Simulation summary

According to LDA, tetragonal Ca₄Al₄P₄CN₃ (I4mm) (remark: doubtful: it includes the strain energy of another functional's geometry) has an E_form of -0.57 eV atom⁻¹.